With SevenNet-0 (machine-learned potential), we obtain for Pd3Au2CuSn6 [P-3m1] a shear modulus (Hill average) of 13.07 GPa, a Young's modulus (Hill average) of 37.23 GPa, an elastic constant C11 of 90.88 GPa, an elastic constant C12 of 79.02 GPa, an elastic constant C13 of 69.91 GPa and an elastic constant C33 of 129.2 GPa.
With PBEsol, we obtain for wurtzite MgSe(11-20) surface [P63mc] (8.4 Å film) an electron affinity of 3.52 eV.